La2TeS2 (P-3m1) by r2SCAN+rVV10 and r2SCAN => mean LO phonon frequency ωLO 29 meV
antiperovskite Sr3SbN (Pm-3m) by r2SCAN+rVV10 and r2SCAN => mean LO phonon frequency ωLO 33 meV
Pd3P2S8 (P-3m1) by r2SCAN+rVV10 and r2SCAN => mean LO phonon frequency ωLO 45 meV
ZnBeTe2 (I-42d) by r2SCAN+rVV10 and r2SCAN => mean LO phonon frequency ωLO 33 meV
InB3O6 (C2) by r2SCAN meta-GGA => mean LO phonon frequency ωLO 74 meV
BaTeO3 (P21/c) by r2SCAN meta-GGA => mean LO phonon frequency ωLO 37 meV
LiSiB6 (Cmce) by r2SCAN meta-GGA => mean LO phonon frequency ωLO 36 meV
K3BiAs6Se12 (P-3) by r2SCAN+rVV10 and r2SCAN => mean LO phonon frequency ωLO 18 meV
SeS (P1) by r2SCAN+rVV10 and r2SCAN => mean LO phonon frequency ωLO 20 meV
In2Se3 (I41md) by r2SCAN+rVV10 and r2SCAN => mean LO phonon frequency ωLO 20 meV
TiFeRhAl (F-43m) by r2SCAN meta-GGA => mean LO phonon frequency ωLO 42 meV
LaCuOS (P4/nmm) by r2SCAN meta-GGA => mean LO phonon frequency ωLO 41 meV